V_O defect in amorphous In-Ta oxide, In/Ta = 5/1, 10 sampled sites that can trap electrons, Fermi level at the conduction band minimum by HSE06 (relaxed in HSE06) (remark: a learned potential made the glass; not checked against measurements; single trapped electrons weren't searched, and may be lower in hybrids) => share of sites whose stable charge is +2 70 %, share of sites whose stable charge is 0 30 %
an O vacancy in amorphous Sn-Zn oxide (Sn:Zn = 2:1), 12 sampled sites that can trap electrons, Fermi level at the conduction band minimum by DD-PBE0 (remark: a learned potential made the glass; not checked against measurements) => share of sites whose stable charge is +2 50 %, share of sites whose stable charge is 0 50 %
V_O defect in amorphous Ga-Zn oxide, Ga/Zn = 5/1, 32 sampled sites that can trap electrons, Fermi level at the conduction band minimum by HSE06 (relaxed in HSE06) (remark: a learned potential made the glass; not checked against measurements) => share of sites whose stable charge is +2 6 %